Computed values

Compound; Space group; Method; V/N [Å³ per atom]
YBi; Pm-3m; PET-OMat-S (machine-learned potential); 30